Computed values

| crystal | symmetry | theory | softest optical mode frequency at q = 0 (negative if unstable) [cm-1] | average high-frequency dielectric constant | lattice thermal conductivity at 300 K, averaged over x, y and z [W/m-K] | κL perpendicular to c at 300 K [W/m-K] | κL,c(300 K) [W/m-K] | mean phonon thermal conductivity κph at 300 K, excluding phonon-isotope scattering [W/m-K] |
|---|---|---|---|---|---|---|---|---|
| Ag3CsSe2 | P-3m1 | PBEsol | 44.43 | 5.269 | 0.639 | 0.808 | 0.301 | 0.640 |